Relaxed structures from a DFT study of In at the Σ19 (116)[1-10] symmetric tilt grain boundary in bcc Mo

They can include metastable forms and reference structures, such as a clean host or a free molecule. Learned potentials proposed many of the starting structures, and made any amorphous part.

A periodic cell (InMo107), relaxed in r2SCAN with the first 14 atoms held:
108
Lattice="4.4559 6.867 0 -4.4559 6.867 0 0 0 28.1963" pbc="T T T"
Mo 1.114 2.808 0.49
Mo -1.114 4.983 0.503
Mo 1.114 9.675 0.49
Mo -1.114 11.85 0.503
Mo -3.342 7.111 1.03
Mo 1.114 7.111 1.03
Mo -1.114 2.448 1.872
Mo -1.114 9.315 1.872
Mo -1.114 6.894 26.593
Mo 3.342 6.894 26.593
Mo 1.114 4.845 27.133
Mo 1.114 11.712 27.133
Mo -1.114 2.544 27.307
Mo -1.114 9.411 27.307
Mo 1.115 4.702 2.198
Mo 1.115 11.569 2.198
Mo -1.114 6.808 2.635
Mo 3.342 6.807 2.635
Mo 1.115 2.083 3.316
Mo 1.114 8.95 3.315
Mo -1.114 4.299 3.731
Mo -1.114 11.166 3.733
Mo -3.342 6.452 4.223
Mo 1.114 6.452 4.224
Mo -1.113 1.743 4.802
Mo -1.113 8.609 4.799
Mo 1.116 3.928 5.275
Mo 1.114 10.795 5.275
Mo -1.113 6.099 5.759
Mo 3.343 6.099 5.758
Mo -3.341 8.254 6.306
Mo 1.115 8.254 6.306
Mo -1.113 3.562 6.803
Mo -1.113 10.427 6.808
Mo -3.343 5.734 7.303
Mo 1.116 5.734 7.303
Mo -1.113 7.886 7.844
Mo 3.342 7.887 7.851
Mo 1.114 3.197 8.34
Mo 1.116 10.064 8.34
Mo -1.113 5.371 8.833
Mo 3.343 5.368 8.831
Mo -3.342 7.537 9.361
Mo 1.118 7.536 9.361
Mo -1.112 2.839 9.87
Mo -1.112 9.699 9.891
Mo 1.12 5.033 10.325
Mo 1.111 11.9 10.325
Mo -1.112 7.172 10.923
Mo 3.344 7.184 10.933
Mo 1.122 2.45 11.409
Mo 1.11 9.318 11.409
Mo -1.112 4.686 11.827
Mo -1.113 11.548 11.834
Mo -3.314 6.846 12.47
Mo 1.09 6.847 12.471
Mo -1.112 2.095 12.956
Mo -1.114 8.855 13.019
Mo 1.126 4.316 13.218
Mo 1.104 11.182 13.218
Mo 1.086 1.871 14.618
Mo -1.112 4.069 14.586
Mo 1.148 8.739 14.62
Mo -1.112 10.746 14.604
In 3.344 6.633 14.682
Mo -1.112 6.599 15.123
Mo 1.114 4.428 15.983
Mo 1.118 11.296 15.983
Mo -1.113 2.18 16.319
Mo -1.112 9 16.32
Mo -3.314 6.934 16.8
Mo 1.088 6.934 16.798
Mo -1.112 4.767 17.418
Mo -1.113 11.653 17.4
Mo 1.113 2.573 17.851
Mo 1.118 9.439 17.851
Mo -1.113 7.273 18.34
Mo 3.343 7.289 18.344
Mo 1.117 5.125 18.921
Mo 1.114 11.992 18.92
Mo -1.112 2.945 19.393
Mo -1.112 9.812 19.378
Mo -3.342 7.64 19.892
Mo 1.117 7.639 19.892
Mo -1.113 5.478 20.413
Mo 3.343 5.473 20.418
Mo 1.113 3.308 20.925
Mo 1.117 10.175 20.926
Mo -1.113 7.995 21.41
Mo 3.343 7.996 21.407
Mo -3.343 5.847 21.968
Mo 1.117 5.847 21.968
Mo -1.113 10.537 22.45
Mo -1.112 3.67 22.453
Mo -3.34 8.366 22.952
Mo 1.114 8.367 22.952
Mo -1.113 6.2 23.478
Mo 3.343 6.199 23.48
Mo 1.115 4.039 24
Mo 1.114 10.906 24.001
Mo -1.113 1.834 24.428
Mo -1.113 8.702 24.431
Mo -3.341 6.56 25.052
Mo 1.115 6.56 25.052
Mo -1.113 4.424 25.525
Mo -1.113 11.292 25.523
Mo 1.114 2.183 25.933
Mo 1.114 9.05 25.934

A periodic cell (InMo107), relaxed in r2SCAN with the first 14 atoms held:
108
Lattice="4.4559 6.867 0 -4.4559 6.867 0 0 0 28.1963" pbc="T T T"
Mo 1.114 2.808 0.49
Mo -1.114 4.983 0.503
Mo 1.114 9.675 0.49
Mo -1.114 11.85 0.503
Mo -3.342 7.111 1.03
Mo 1.114 7.111 1.03
Mo -1.114 2.448 1.872
Mo -1.114 9.315 1.872
Mo -1.114 6.894 26.593
Mo 3.342 6.894 26.593
Mo 1.114 4.845 27.133
Mo 1.114 11.712 27.133
Mo -1.114 2.544 27.307
Mo -1.114 9.411 27.307
Mo 1.114 4.696 2.199
Mo 1.114 11.562 2.199
Mo -1.114 6.799 2.632
Mo 3.341 6.799 2.633
Mo 1.114 2.07 3.314
Mo 1.114 8.936 3.318
Mo -1.114 4.285 3.732
Mo -1.115 11.151 3.732
Mo -3.343 6.433 4.225
Mo 1.113 6.434 4.222
Mo -1.114 1.719 4.792
Mo -1.114 8.586 4.792
Mo 1.114 3.899 5.276
Mo 1.114 10.767 5.272
Mo -1.111 6.07 5.753
Mo 3.339 6.07 5.752
Mo -3.342 8.216 6.307
Mo 1.114 8.215 6.315
Mo -1.117 3.527 6.802
Mo -1.111 10.394 6.802
Mo -3.342 5.696 7.306
Mo 1.113 5.69 7.302
Mo -1.111 7.852 7.829
Mo 3.339 7.852 7.829
Mo 1.114 3.154 8.342
Mo 1.113 10.027 8.332
Mo -1.112 5.325 8.816
Mo 3.34 5.326 8.816
Mo -3.341 7.475 9.355
Mo 1.114 7.49 9.371
Mo -1.115 2.779 9.876
Mo -1.111 9.646 9.875
Mo 1.114 4.972 10.331
Mo 1.114 11.828 10.317
Mo -1.141 7.126 10.89
Mo 3.369 7.126 10.89
Mo 1.113 2.333 11.387
Mo 1.115 9.266 11.408
Mo -1.119 4.637 11.797
Mo -1.11 11.502 11.796
Mo -3.342 6.765 12.503
In 1.114 6.741 12.856
Mo -1.16 1.949 13.057
Mo -1.069 8.815 13.059
Mo 1.114 4 13.17
Mo 1.114 11.134 13.198
Mo 1.116 1.883 14.615
Mo -1.095 4.113 14.564
Mo -1.131 10.982 14.563
Mo 1.114 8.876 14.734
Mo -1.14 6.676 15.192
Mo 3.367 6.677 15.192
Mo 1.115 4.493 15.945
Mo 1.114 11.357 15.955
Mo -1.105 2.237 16.315
Mo -1.122 9.103 16.315
Mo -3.342 6.982 16.768
Mo 1.114 7.001 16.769
Mo -1.106 4.84 17.415
Mo -1.122 11.707 17.416
Mo 1.114 2.626 17.833
Mo 1.114 9.503 17.86
Mo -1.111 7.337 18.348
Mo 3.338 7.337 18.348
Mo -3.341 5.172 18.907
Mo 1.113 5.169 18.909
Mo -1.114 2.988 19.387
Mo -1.113 9.855 19.386
Mo -3.341 7.679 19.878
Mo 1.114 7.681 19.874
Mo -1.113 5.522 20.418
Mo 3.341 5.522 20.418
Mo 1.114 3.347 20.918
Mo 1.114 10.216 20.926
Mo -1.115 8.038 21.416
Mo 3.342 8.039 21.415
Mo -3.342 5.881 21.963
Mo 1.114 5.883 21.964
Mo -1.113 3.704 22.451
Mo -1.115 10.571 22.451
Mo -3.342 8.395 22.945
Mo 1.115 8.395 22.944
Mo -1.114 6.224 23.48
Mo 3.343 6.225 23.48
Mo 1.114 4.061 23.998
Mo 1.115 10.928 24.001
Mo -1.113 1.854 24.431
Mo -1.114 8.721 24.431
Mo -3.342 6.575 25.051
Mo 1.114 6.575 25.051
Mo -1.114 4.439 25.526
Mo -1.114 11.305 25.526
Mo 1.113 2.195 25.93
Mo 1.113 9.062 25.93

A periodic cell (InMo107), relaxed in r2SCAN with the first 14 atoms held:
108
Lattice="4.4559 6.867 0 -4.4559 6.867 0 0 0 28.1963" pbc="T T T"
Mo 1.114 2.808 0.49
Mo -1.114 4.983 0.503
Mo 1.114 9.675 0.49
Mo -1.114 11.85 0.503
Mo -3.342 7.111 1.03
Mo 1.114 7.111 1.03
Mo -1.114 2.448 1.872
Mo -1.114 9.315 1.872
Mo -1.114 6.894 26.593
Mo 3.342 6.894 26.593
Mo 1.114 4.845 27.133
Mo 1.114 11.712 27.133
Mo -1.114 2.544 27.307
Mo -1.114 9.411 27.307
Mo 1.115 4.672 2.206
Mo 1.115 11.54 2.206
Mo -1.113 6.774 2.625
Mo 3.342 6.773 2.628
Mo 1.115 2.026 3.304
Mo 1.114 8.893 3.303
Mo -1.114 4.237 3.734
Mo -1.114 11.105 3.73
Mo -3.339 6.379 4.221
Mo 1.111 6.378 4.221
Mo -1.113 8.513 4.793
Mo 3.342 8.514 4.784
Mo 1.118 3.823 5.276
Mo 1.112 10.691 5.276
Mo -1.113 5.988 5.742
Mo 3.342 5.99 5.749
Mo -3.338 8.129 6.296
Mo 1.112 8.13 6.296
Mo -1.113 3.428 6.796
Mo -1.113 10.306 6.791
Mo -3.341 5.583 7.293
Mo 1.115 5.583 7.293
Mo -1.113 7.737 7.825
Mo 3.343 7.728 7.808
Mo 1.117 3.026 8.344
Mo 1.114 9.893 8.345
Mo -1.113 5.201 8.787
Mo 3.342 5.195 8.789
Mo -3.367 7.349 9.321
Mo 1.142 7.349 9.321
Mo -1.113 2.57 9.84
Mo -1.112 9.503 9.864
Mo 1.115 4.857 10.308
Mo 1.115 11.725 10.309
Mo 3.343 6.946 10.926
In -1.112 6.9 11.209
Mo 1.16 2.063 11.478
Mo 1.07 8.931 11.477
Mo -1.113 4.18 11.669
Mo -1.113 11.335 11.705
Mo -1.113 1.863 13.025
Mo 1.103 4.044 13.048
Mo 1.126 10.91 13.05
Mo -1.114 8.855 13.189
Mo -3.378 6.598 13.615
Mo 1.148 6.598 13.616
Mo -1.114 4.38 14.434
Mo -1.114 11.241 14.445
Mo 1.106 2.115 14.773
Mo 1.121 8.983 14.773
Mo -1.115 6.878 15.213
Mo 3.341 6.863 15.21
Mo 1.106 4.696 15.894
Mo 1.122 11.564 15.894
Mo -1.115 2.474 16.291
Mo -1.114 9.349 16.322
Mo -3.339 7.185 16.803
Mo 1.11 7.185 16.803
Mo -1.115 5.006 17.376
Mo -1.114 11.874 17.376
Mo 1.113 2.814 17.856
Mo 1.114 9.68 17.856
Mo -1.114 7.5 18.33
Mo 3.342 7.499 18.332
Mo -3.341 5.331 18.892
Mo 1.113 5.33 18.892
Mo -1.114 3.139 19.373
Mo -1.114 10.009 19.383
Mo -3.343 7.827 19.893
Mo 1.114 7.828 19.892
Mo -1.114 5.652 20.409
Mo 3.342 5.651 20.408
Mo 1.113 3.473 20.925
Mo 1.114 10.341 20.925
Mo -1.114 8.151 21.406
Mo 3.341 8.152 21.407
Mo -3.342 5.986 21.962
Mo 1.114 5.986 21.962
Mo -1.114 3.8 22.445
Mo -1.114 10.667 22.448
Mo -3.342 8.483 22.947
Mo 1.114 8.482 22.947
Mo -1.114 6.3 23.479
Mo 3.342 6.299 23.479
Mo 1.114 4.13 24
Mo 1.114 10.996 24.001
Mo -1.114 1.914 24.425
Mo -1.114 8.78 24.426
Mo -3.342 6.617 25.057
Mo 1.114 6.617 25.058
Mo -1.114 4.471 25.525
Mo -1.114 11.339 25.527
Mo 1.113 2.227 25.93
Mo 1.115 9.095 25.93

A periodic cell (InMo107), relaxed in r2SCAN with the first 14 atoms held:
108
Lattice="4.4559 6.867 0 -4.4559 6.867 0 0 0 28.1963" pbc="T T T"
Mo 1.114 2.808 0.49
Mo -1.114 4.983 0.503
Mo 1.114 9.675 0.49
Mo -1.114 11.85 0.503
Mo -3.342 7.111 1.03
Mo 1.114 7.111 1.03
Mo -1.114 2.448 1.872
Mo -1.114 9.315 1.872
Mo -1.114 6.894 26.593
Mo 3.342 6.894 26.593
Mo 1.114 4.845 27.133
Mo 1.114 11.712 27.133
Mo -1.114 2.544 27.307
Mo -1.114 9.411 27.307
Mo 1.115 4.703 2.196
Mo 1.114 11.571 2.196
Mo -1.113 6.81 2.632
Mo 3.341 6.809 2.633
Mo 1.114 2.087 3.311
Mo 1.114 8.953 3.314
Mo -1.114 4.303 3.727
Mo -1.114 11.17 3.727
Mo -3.342 6.456 4.218
Mo 1.114 6.456 4.216
Mo -1.115 1.747 4.797
Mo -1.112 8.614 4.797
Mo 1.115 3.934 5.271
Mo 1.115 10.801 5.268
Mo -1.113 6.107 5.752
Mo 3.343 6.107 5.752
Mo -3.341 8.264 6.295
Mo 1.115 8.262 6.302
Mo -1.114 3.57 6.796
Mo -1.112 10.437 6.796
Mo -3.342 5.741 7.296
Mo 1.115 5.743 7.294
Mo -1.115 7.897 7.837
Mo 3.345 7.897 7.837
Mo 1.115 3.206 8.337
Mo 1.115 10.071 8.332
Mo -1.109 5.379 8.824
Mo 3.34 5.379 8.824
Mo -3.34 7.548 9.334
Mo 1.115 7.551 9.357
Mo -1.107 2.851 9.867
Mo -1.118 9.718 9.867
Mo 1.115 5.045 10.317
Mo 1.116 11.911 10.32
Mo -1.098 7.188 10.904
Mo 3.329 7.187 10.904
Mo 1.116 2.468 11.399
Mo 1.116 9.356 11.41
Mo -1.109 4.71 11.823
Mo -1.117 11.576 11.823
Mo -3.341 6.83 12.362
Mo 1.115 6.841 12.469
Mo -1.184 2.033 12.952
Mo -1.039 8.9 12.953
Mo 1.116 4.375 13.195
Mo 1.115 11.252 13.236
In 1.116 1.753 14.609
Mo -1.095 4.01 14.602
Mo 1.116 8.744 14.588
Mo -1.129 10.878 14.603
Mo -1.133 6.58 15.135
Mo 3.365 6.581 15.132
Mo 1.116 4.439 15.988
Mo 1.116 11.262 15.971
Mo -1.148 2.14 16.36
Mo -1.076 9.007 16.36
Mo 1.116 6.902 16.741
Mo -3.34 6.873 16.84
Mo -1.107 4.763 17.432
Mo -1.117 11.63 17.433
Mo 1.116 2.554 17.865
Mo 1.115 9.429 17.856
Mo -1.1 7.263 18.355
Mo 3.331 7.264 18.355
Mo 1.116 5.113 18.925
Mo 1.116 11.971 18.923
Mo -1.11 2.933 19.407
Mo -1.114 9.8 19.407
Mo -3.34 7.621 19.902
Mo 1.116 7.621 19.88
Mo -1.11 5.466 20.428
Mo 3.341 5.466 20.429
Mo 1.115 3.297 20.926
Mo 1.116 10.159 20.931
Mo -1.115 7.989 21.423
Mo 3.346 7.989 21.423
Mo -3.34 5.837 21.971
Mo 1.116 5.84 21.971
Mo -1.112 3.666 22.465
Mo -1.113 10.532 22.465
Mo -3.341 8.36 22.957
Mo 1.115 8.359 22.95
Mo -1.113 6.194 23.485
Mo 3.344 6.193 23.485
Mo 1.115 4.033 24.003
Mo 1.115 10.9 24.007
Mo -1.114 1.828 24.436
Mo -1.112 8.695 24.436
Mo -3.341 6.557 25.054
Mo 1.115 6.556 25.055
Mo -1.113 4.424 25.529
Mo -1.112 11.29 25.53
Mo 1.115 2.182 25.935
Mo 1.114 9.046 25.933

A periodic cell (InMo107), relaxed in r2SCAN with the first 14 atoms held:
108
Lattice="4.4559 6.867 0 -4.4559 6.867 0 0 0 28.1963" pbc="T T T"
Mo 1.114 2.808 0.49
Mo -1.114 4.983 0.503
Mo 1.114 9.675 0.49
Mo -1.114 11.85 0.503
Mo -3.342 7.111 1.03
Mo 1.114 7.111 1.03
Mo -1.114 2.448 1.872
Mo -1.114 9.315 1.872
Mo -1.114 6.894 26.593
Mo 3.342 6.894 26.593
Mo 1.114 4.845 27.133
Mo 1.114 11.712 27.133
Mo -1.114 2.544 27.307
Mo -1.114 9.411 27.307
Mo 1.114 4.689 2.192
Mo 1.115 11.556 2.193
Mo -1.114 6.788 2.629
Mo 3.341 6.789 2.628
Mo 1.113 2.049 3.306
Mo 1.114 8.916 3.306
Mo -1.114 4.266 3.726
Mo -1.114 11.134 3.729
Mo -3.343 6.413 4.217
Mo 1.114 6.412 4.217
Mo -1.113 8.56 4.786
Mo 3.342 8.558 4.792
Mo 1.115 3.873 5.259
Mo 1.114 10.74 5.259
Mo -1.114 6.036 5.747
Mo 3.342 6.04 5.747
Mo -3.339 8.182 6.295
Mo 1.111 8.182 6.295
Mo -1.114 3.48 6.793
Mo -1.114 10.352 6.799
Mo -3.344 5.652 7.287
Mo 1.116 5.652 7.287
Mo -1.114 7.797 7.817
Mo 3.342 7.796 7.841
Mo 1.116 3.107 8.313
Mo 1.112 9.975 8.314
Mo -1.114 5.267 8.8
Mo 3.342 5.279 8.805
Mo -3.352 7.424 9.349
Mo 1.126 7.425 9.35
Mo -1.113 2.72 9.865
Mo -1.113 9.581 9.86
Mo 1.121 4.916 10.291
Mo 1.107 11.783 10.292
Mo -1.113 7.012 10.855
Mo 3.342 7.042 10.958
Mo 1.081 2.285 11.359
Mo 1.147 9.152 11.359
Mo -1.114 4.539 11.77
Mo -1.114 11.439 11.764
Mo -3.325 6.702 12.529
Mo 1.098 6.703 12.53
Mo -1.113 1.949 13.1
Mo 1.136 4.127 13.135
In -1.114 8.652 13.107
Mo 1.092 10.994 13.136
Mo -1.113 4.257 14.513
Mo -1.114 11.116 14.582
Mo 1.026 1.964 14.72
Mo 1.204 8.831 14.72
Mo 3.343 6.729 15.225
Mo -1.113 6.712 15.318
Mo 1.118 4.56 15.934
Mo 1.112 11.428 15.934
Mo -1.114 2.334 16.311
Mo -1.113 9.177 16.321
Mo -3.356 7.043 16.797
Mo 1.129 7.043 16.797
Mo -1.114 4.895 17.41
Mo -1.113 11.761 17.424
Mo 1.119 2.689 17.856
Mo 1.109 9.555 17.857
Mo -1.115 7.386 18.377
Mo 3.342 7.391 18.356
Mo -3.346 5.215 18.909
Mo 1.118 5.215 18.909
Mo -1.114 3.032 19.391
Mo -1.114 9.897 19.386
Mo -3.34 7.721 19.886
Mo 1.113 7.721 19.886
Mo -1.113 5.558 20.424
Mo 3.342 5.56 20.427
Mo 1.113 3.384 20.93
Mo 1.116 10.251 20.93
Mo -1.114 8.076 21.426
Mo 3.343 8.073 21.421
Mo -3.341 5.914 21.968
Mo 1.114 5.914 21.968
Mo -1.114 3.733 22.456
Mo -1.113 10.599 22.454
Mo -3.343 8.421 22.948
Mo 1.116 8.421 22.948
Mo -1.113 6.247 23.485
Mo 3.343 6.247 23.487
Mo 1.115 4.08 24.003
Mo 1.115 10.948 24.003
Mo -1.114 1.871 24.433
Mo -1.113 8.739 24.434
Mo -3.342 6.588 25.054
Mo 1.115 6.588 25.054
Mo -1.113 4.448 25.528
Mo -1.113 11.315 25.528
Mo 1.114 2.206 25.93
Mo 1.113 9.072 25.931

A periodic cell (InMo108), relaxed in r2SCAN with the first 14 atoms held:
109
Lattice="4.4559 6.867 0 -4.4559 6.867 0 0 0 28.1963" pbc="T T T"
Mo 1.114 2.808 0.49
Mo -1.114 4.983 0.503
Mo 1.114 9.675 0.49
Mo -1.114 11.85 0.503
Mo -3.342 7.111 1.03
Mo 1.114 7.111 1.03
Mo -1.114 2.448 1.872
Mo -1.114 9.315 1.872
Mo -1.114 6.894 26.593
Mo 3.342 6.894 26.593
Mo 1.114 4.845 27.133
Mo 1.114 11.712 27.133
Mo -1.114 2.544 27.307
Mo -1.114 9.411 27.307
Mo 1.116 4.702 2.182
Mo 1.116 11.569 2.18
Mo -1.112 6.804 2.612
Mo 3.345 6.804 2.612
Mo 1.117 2.078 3.294
Mo 1.117 8.944 3.293
Mo -1.111 4.298 3.709
Mo -1.11 11.164 3.708
Mo -3.338 6.447 4.194
Mo 1.118 6.447 4.195
Mo -1.109 1.737 4.768
Mo -1.108 8.602 4.771
Mo 1.119 3.922 5.239
Mo 1.121 10.79 5.238
Mo -1.108 6.093 5.718
Mo 3.349 6.092 5.716
Mo -3.335 8.246 6.26
Mo 1.122 8.246 6.259
Mo -1.105 3.554 6.761
Mo -1.107 10.415 6.759
Mo -3.333 5.723 7.249
Mo 1.122 5.723 7.255
Mo -1.107 7.875 7.794
Mo 3.352 7.88 7.783
Mo 1.123 3.189 8.288
Mo 1.122 10.051 8.284
Mo -1.102 5.363 8.776
Mo 3.352 5.356 8.76
Mo -3.328 7.535 9.278
Mo 1.128 7.525 9.284
Mo -1.098 2.837 9.828
Mo -1.108 9.681 9.821
Mo 1.125 11.853 10.239
Mo 1.123 5.008 10.27
Mo -1.094 7.167 10.845
Mo 3.351 7.168 10.812
Mo 1.133 9.286 11.339
Mo 1.117 2.467 11.359
Mo -1.101 11.499 11.739
Mo -1.099 4.685 11.792
Mo -3.41 6.833 12.234
Mo 1.251 6.849 12.306
Mo -1.097 2.049 12.968
Mo -1.137 8.875 12.963
Mo 1.099 11.076 13.121
Mo 1.144 4.351 13.196
Mo 1.075 2.012 14.632
Mo -1.153 3.984 14.611
Mo -2.947 6.402 14.593
In -0.265 6.545 14.626
Mo 1.174 8.829 14.615
Mo -1.086 10.929 14.582
Mo 3.298 6.612 15.209
Mo 1.137 4.4 16.036
Mo 1.054 11.158 16.088
Mo -1.15 8.932 16.291
Mo -1.13 2.161 16.361
Mo -3.423 6.933 17.011
Mo 1.184 6.925 16.963
Mo -1.13 4.789 17.436
Mo -1.128 11.592 17.48
Mo 1.106 2.568 17.907
Mo 1.094 9.401 17.916
Mo -1.124 7.265 18.422
Mo 3.328 7.268 18.428
Mo 1.097 5.101 18.982
Mo 1.098 11.951 18.994
Mo -1.122 2.939 19.43
Mo -1.13 9.777 19.437
Mo -3.352 7.627 19.971
Mo 1.108 7.621 19.965
Mo -1.12 5.459 20.466
Mo 3.334 5.456 20.469
Mo 1.105 3.294 20.972
Mo 1.105 10.159 20.974
Mo -1.123 7.981 21.454
Mo 3.333 7.983 21.458
Mo -3.347 5.834 22.013
Mo 1.106 5.834 22.012
Mo -1.12 3.659 22.488
Mo -1.12 10.522 22.488
Mo -3.348 8.357 22.992
Mo 1.109 8.357 22.992
Mo -1.118 6.19 23.51
Mo 3.338 6.19 23.51
Mo 1.109 4.032 24.029
Mo 1.109 10.898 24.03
Mo -1.117 1.828 24.455
Mo -1.119 8.692 24.452
Mo -3.345 6.554 25.075
Mo 1.112 6.555 25.076
Mo -1.115 4.421 25.54
Mo -1.116 11.287 25.541
Mo 1.113 2.177 25.953
Mo 1.113 9.047 25.952

A periodic cell (InMo107), relaxed in r2SCAN with the first 14 atoms held:
108
Lattice="4.4559 6.867 0 -4.4559 6.867 0 0 0 28.1963" pbc="T T T"
Mo 1.114 2.808 0.49
Mo -1.114 4.983 0.503
Mo 1.114 9.675 0.49
Mo -1.114 11.85 0.503
Mo -3.342 7.111 1.03
Mo 1.114 7.111 1.03
Mo -1.114 2.448 1.872
Mo -1.114 9.315 1.872
Mo -1.114 6.894 26.593
Mo 3.342 6.894 26.593
Mo 1.114 4.845 27.133
Mo 1.114 11.712 27.133
Mo -1.114 2.544 27.307
Mo -1.114 9.411 27.307
Mo 1.115 4.699 2.199
Mo 1.114 11.565 2.199
Mo -1.114 6.802 2.638
Mo 3.342 6.801 2.637
Mo 1.115 2.073 3.314
Mo 1.113 8.941 3.315
Mo -1.114 4.286 3.736
Mo -1.114 11.155 3.736
Mo -3.342 6.439 4.224
Mo 1.114 6.439 4.224
Mo -1.113 1.725 4.801
Mo -1.113 8.594 4.801
Mo 1.114 3.91 5.276
Mo 1.115 10.777 5.276
Mo -1.113 6.082 5.758
Mo 3.342 6.079 5.762
Mo -3.342 8.233 6.307
Mo 1.114 8.232 6.308
Mo -1.114 3.538 6.81
Mo -1.113 10.406 6.81
Mo -3.342 5.71 7.299
Mo 1.115 5.71 7.299
Mo -1.113 7.859 7.85
Mo 3.342 7.861 7.854
Mo 1.119 3.169 8.339
Mo 1.11 10.036 8.34
Mo -1.113 5.341 8.82
Mo 3.343 5.343 8.838
Mo -3.342 7.506 9.37
Mo 1.117 7.506 9.37
Mo -1.113 2.796 9.888
Mo -1.113 9.67 9.888
Mo 1.118 5.005 10.315
Mo 1.112 11.872 10.316
Mo -1.112 7.14 10.931
Mo 3.343 7.134 10.953
Mo 1.103 2.401 11.418
Mo 1.127 9.268 11.419
Mo -1.113 4.652 11.78
Mo -1.114 11.498 11.821
Mo -3.338 6.813 12.495
Mo 1.112 6.814 12.495
Mo -1.113 8.824 13.019
Mo -1.113 2.004 13.053
Mo 1.052 4.289 13.18
Mo 1.177 11.157 13.18
Mo 1.145 1.943 14.62
Mo -1.113 4.105 14.577
Mo 1.085 8.811 14.62
In -1.114 11.094 14.569
Mo -1.114 6.662 15.147
Mo 3.341 6.855 15.168
Mo 1.036 4.46 15.978
Mo 1.192 11.325 15.978
Mo -1.114 2.223 16.327
Mo -1.114 9.023 16.314
Mo -3.343 6.972 16.743
Mo 1.113 6.973 16.744
Mo -1.114 4.829 17.441
Mo -1.114 11.674 17.362
Mo 1.108 2.603 17.847
Mo 1.12 9.469 17.847
Mo -1.115 7.311 18.333
Mo 3.341 7.313 18.34
Mo -3.348 5.159 18.913
Mo 1.12 5.159 18.913
Mo -1.114 2.97 19.387
Mo -1.114 9.843 19.388
Mo -3.343 7.661 19.866
Mo 1.115 7.661 19.866
Mo -1.114 5.503 20.426
Mo 3.342 5.501 20.395
Mo 1.12 3.333 20.92
Mo 1.108 10.199 20.919
Mo -1.114 8.022 21.407
Mo 3.342 8.024 21.41
Mo -3.344 5.868 21.966
Mo 1.116 5.868 21.965
Mo -1.114 3.69 22.45
Mo -1.114 10.558 22.45
Mo -3.341 8.381 22.941
Mo 1.114 8.382 22.941
Mo -1.113 6.215 23.481
Mo 3.342 6.211 23.472
Mo 1.113 4.051 23.998
Mo 1.115 10.919 23.998
Mo -1.114 1.845 24.43
Mo -1.114 8.714 24.427
Mo 1.114 6.569 25.05
Mo -3.341 6.569 25.05
Mo -1.113 4.431 25.523
Mo -1.113 11.3 25.524
Mo 1.114 2.191 25.929
Mo 1.114 9.056 25.929

A slab (InMo107), relaxed in r2SCAN with the first 14 atoms held:
108
Lattice="4.4559 6.867 0 -4.4559 6.867 0 0 0 39.98" pbc="T T F"
Mo -1.113 6.954 18.646
Mo 3.343 6.954 18.646
Mo 1.115 4.88 19.193
Mo 1.115 11.747 19.193
Mo -1.113 2.616 19.312
Mo -1.113 9.483 19.312
Mo 1.115 2.745 20.704
Mo -1.113 4.949 20.741
Mo 1.115 9.612 20.704
Mo -1.113 11.816 20.741
Mo -3.341 7.062 21.288
Mo 1.115 7.062 21.288
Mo -1.113 2.389 22.086
Mo -1.113 9.256 22.086
Mo -1.113 4.165 6.502
Mo -1.112 11.032 6.502
Mo 1.115 1.921 7
Mo 1.115 8.788 7
Mo -1.113 6.511 7.425
Mo 3.343 6.511 7.425
Mo 1.115 4.421 7.796
Mo 1.115 11.288 7.797
Mo -1.113 2.303 8.277
Mo -1.113 9.17 8.277
Mo -3.341 6.99 8.816
Mo 1.115 6.991 8.816
Mo -1.113 4.831 9.398
Mo -1.113 11.698 9.398
Mo 1.115 2.664 9.898
Mo 1.115 9.53 9.898
Mo -1.113 7.351 10.407
Mo 3.343 7.351 10.407
Mo -3.341 5.18 10.885
Mo 1.115 5.18 10.885
Mo -1.113 3.001 11.396
Mo -1.113 9.868 11.396
Mo -3.341 7.701 11.908
Mo 1.115 7.701 11.908
Mo -1.113 5.54 12.441
Mo 3.343 5.54 12.441
Mo 1.115 3.379 12.954
Mo 1.115 10.246 12.954
Mo -1.113 8.068 13.437
Mo 3.343 8.068 13.437
Mo -3.341 5.91 13.975
Mo 1.115 5.91 13.975
Mo -1.113 3.738 14.47
Mo -1.113 10.605 14.47
Mo -3.341 8.425 14.959
Mo 1.115 8.425 14.96
Mo -1.113 6.26 15.511
Mo 3.343 6.26 15.511
Mo 1.115 4.107 16.024
Mo 1.115 10.974 16.023
Mo -1.113 1.896 16.449
Mo -1.113 8.763 16.449
Mo -3.341 6.624 17.087
Mo 1.115 6.625 17.088
Mo -1.113 4.498 17.547
Mo -1.113 11.365 17.547
Mo 1.115 2.256 17.934
Mo 1.115 9.123 17.934
Mo 1.115 4.636 22.434
Mo 1.115 11.503 22.434
Mo -1.113 6.749 22.871
Mo 3.343 6.749 22.871
Mo 1.115 2.024 23.547
Mo 1.115 8.889 23.541
Mo -1.113 4.239 23.959
Mo -1.113 11.106 23.959
Mo -3.341 6.389 24.461
Mo 1.115 6.387 24.465
Mo -1.113 8.549 25.032
Mo 3.344 8.549 25.032
Mo 1.115 3.867 25.514
Mo 1.115 10.733 25.516
Mo -1.111 6.041 25.997
Mo 3.342 6.041 25.997
Mo -3.341 8.197 26.549
Mo 1.115 8.2 26.533
Mo -1.111 3.507 27.026
Mo -1.114 10.374 27.026
Mo -3.341 5.663 27.543
Mo 1.115 5.673 27.566
Mo -1.116 7.829 28.075
Mo 3.346 7.829 28.075
Mo 1.115 3.134 28.592
Mo 1.115 9.993 28.588
Mo -1.105 5.313 29.086
Mo 3.336 5.312 29.086
Mo -3.341 7.481 29.582
Mo 1.115 7.491 29.558
Mo -1.117 2.789 30.08
Mo -1.109 9.656 30.08
Mo 1.115 11.837 30.589
Mo 1.115 4.969 30.665
Mo -1.093 7.121 31.169
Mo 3.324 7.121 31.169
Mo 1.115 2.377 31.654
Mo 1.115 9.293 31.708
Mo -1.148 4.529 32.152
Mo -1.078 11.396 32.152
Mo -3.341 6.626 32.531
Mo 1.115 6.726 32.505
Mo -1.024 2.157 33.01
Mo -1.201 9.023 33.01
Mo 1.115 11.107 33.472
In 1.115 4.162 33.915
